We ran DFT-r2SCAN on Ni<sub>6</sub>ZnSnN<sub>2</sub> (space group #123) and found that its theoretical VBM–CBM gap is 0.00 eV.

We ran DFT-HSE06 on lithium hafnium chloride (space group #148) and found that its theoretical VBM–CBM gap is 5.49 eV.

We ran DFT-r2SCAN on the (001) surface plane of Zr<sub>3</sub>NiSi<sub>3</sub> (space group #12) (no spin) and found that its workfunction is 3.75 eV.

We ran r²SCAN+rVV10 on NaLi<sub>10</sub>Ca<sub>4</sub>NbSi<sub>4</sub>S<sub>20</sub> (space group #23) and found that its ΔE<sub>f</sub> is -1.48 eV/atom.

When Pr<sub>5</sub>Ga<sub>3</sub> (space group #8) is calculated with DFT-r2SCAN (remark: 4f moments left out), the maximum local magnetic moment is 0.13 μB, the magnetisation μ<sub>0M</sub> is 0.01 T, the abs(P(E<sub>F</sub>)) is 2 % and the energy of the lowest non-ferromagnetic order relative to the ferromagnetic state is 20 meV per magnetic atom.

Experiment gives CuGaTe2 (I-42d) a band gap of 1.24 eV (chalcopyrite), a band gap of 1.23 eV (chalcopyrite) and a density of 5.99 g/cm³ (chalcopyrite). We ran HSE06+D3 on chalcopyrite copper gallium telluride and found that its theoretical lowest direct bandgap is 1.57 eV, its theoretical band gap in the presence of spin-orbit coupling is 1.33 eV, its calculated density is 6.15 g/cm³ and its E<sub>hull</sub> (compound itself excluded from the hull) is -46 meV per atom.

When BaOs<sub>2</sub>P<sub>2</sub> (space group #139) is calculated with DFT-r2SCAN, the theoretical VBM–CBM gap is 0.00 eV.

We ran r²SCAN+rVV10 on Ba<sub>3</sub>Ag<sub>4</sub> (space group #12) and found that its cell volume per atom is 32.6 Å^3/atom.

As measured, HgSe (F-43m) has a cohesive energy of 1.82 eV per atom (298 K). As measured, HgSe (tiemannite, F-43m) has a density of 8.24 g/cm³ (calculated from X-ray cell). When cinnabar-type mercury selenide is calculated with DFT-r2SCAN, the calculated density is 8.34 g/cm³, the E<sub>hull</sub> (compound itself excluded from the hull) is -155 meV per atom and the energy of cohesion is 1.76 eV/atom.

We ran DFT-r2SCAN on LiMg<sub>2</sub>Al<sub>2</sub>PTe<sub>4</sub> (space group #5) and found that its elastic shear modulus is 19 GPa and its Young's modulus (Y) is 49 GPa.

When Ti<sub>17</sub>Ta<sub>3</sub>PtAu<sub>11</sub>C<sub>16</sub> (space group #164) is calculated with DFT-r2SCAN, the cell volume per atom is 12.8 Å^3/atom.

We ran r²SCAN+rVV10 on the (010) surface of Ca2Y2HfSi3O13 (space group P-1) and found that its electron affinity χ from a semilocal functional is 0.46 eV and its ionization potential (semilocal DFT) is 5.97 eV.

We ran DFT-r2SCAN on cadmium stannate (space group #61) and found that its ΔE<sub>f</sub> is -1.52 eV/atom.

When NaBa<sub>3</sub>PS<sub>3</sub>Br<sub>4</sub> (space group #173) is calculated with r²SCAN+rVV10, the cell volume per atom is 32.6 Å^3/atom.

When LiIn<sub>2</sub>AlSb<sub>2</sub>Te<sub>2</sub> (space group #113) is calculated with r²SCAN+rVV10, the total magnetic moment per atom is 0.00 μB/atom.

When ZrNS (space group #166) is calculated with DFT-r2SCAN, the calculated density is 4.78 g/cm³, the energy of cohesion is 5.74 eV/atom and the total DOS at the Fermi energy is 0.777 per eV per atom.

We ran r²SCAN+rVV10 on KLaCu2Sb2S6 (space group Pmn21) and found that its theoretical lowest direct bandgap is 1.04 eV.

We ran DFT-r2SCAN on PdSn<sub>2</sub> (space group #216) and found that its total magnetic moment per atom is 0.00 μB/atom.

We ran r²SCAN+U on MnTi2O6 (space group Pbcn) and found that its ΔE<sub>f</sub> is -2.79 eV/atom.

We ran DFT-HSE06 on gallium arsenate (space group #20) and found that its theoretical VBM–CBM gap is 5.44 eV.

When Sc<sub>4</sub>C<sub>3</sub> (space group #220) is calculated with the study of doping limits (r²SCAN+rVV10, against HSE06's band edges), the p-type Fermi-level pinning energy above the valence-band maximum is -0.50 eV and the n-type pinning energy below the CBM is -0.33 eV.

We ran DFT-r2SCAN on YNi<sub>3</sub>Cu<sub>2</sub> (space group #191) and found that its total magnetic moment per atom is 0.00 μB/atom.

We ran DFT-r2SCAN on LaCeN<sub>3</sub> (space group #63) and found that its ΔE<sub>f</sub> is -1.38 eV/atom.

We ran DFT-r2SCAN on KWO3F (space group P-6) and found that its ΔE<sub>f</sub> is -2.57 eV/atom.